compound; system; method; remark; result
reaction Ru(PhEt)(chd)* → Ru(cyclo[C(CH2CH2)CHCHCHCHCH])(chd)* + H* on Ru(10-15) precovered with 11.8 H per nm²; 1.69 nm² cell, PhEt: ethylbenzene, chd: 1,3-cyclohexadiene; optB88-vdW//rev-vdW-DF2; "the same calculation in rev-vdW-DF2 missed its lab check on clean surfaces' barriers; any barrier to entering the layer is left out"; energy of the transition state relative to the gas-phase reactant -2.55 eV
bare θ-TaN(0001), ending in Ta; "surface Ta atom (bonded to 3 N, and to Cl and Hf of the adsorbate; level with the adsorbate-free surface's top heavy atom; one of 2 alike) beside reacted HfCl4 (split into Cl2Hf (on Ta) and 2 × Cl (on Ta)), coverage 1.12 per nm²"; r²SCAN ΔSCF on r²SCAN+rVV10 geometries; "its lab check passed, but had no case like this; the surface is metastable, as it has a lower form; its calibration, in a metal, may not carry over; other products may be lower"; core-level Ta 4f7/2 binding energy (from the Fermi level, calibrated to one measured line) 22.44 eV
a shorted capacitor of polar (Pca21) Hf0.5Zr0.5O2 (111) between Ru(0001) electrodes; 6 cation planes thick, ordered alloy, hcp Ru strained to fit the film, abrupt single-domain model, polarization counted from cubic fluorite, with Hf in place of all the outermost cations at its top interface; LDA on r²SCAN+rVV10 geometries; not checked against measurements; "difference between the polarities in the two interfaces' mean electron barrier (polarized up minus down) -0.02 eV; energy difference between the polarities (polarized up minus down) -0.01 J/m²"
the reaction CH3CH(CH3)OH* → CH3CH(CH2)OH* + H* on Mo(110) precovered with 2.9 (CH3)3CN per nm²; 1.75 nm² cell; rev-vdW-DF2; -; "C-H distance in the transition state (breaking bond) 1.50 Å; magnitude of the transition state's imaginary frequency (rigid slab) 1036 cm-1; net Bader charge on the adsorbate in the transition state -0.40 e; zero-point correction to the forward barrier -0.14 eV"